Calculations on Mn3OF5 in P1 with r²SCAN+U yield a hole effective mass at 8° from the b axis of 13 m_e and a m_h* (11° from a) of 33 m_e. Calculations on NpBiY2O8 in No. 65 with r²SCAN yield a hole mass along the a-axis of 0.53 m_e, a m*_h,∥c of 3.4 m_e and a hole effective mass along b of 36 m_e.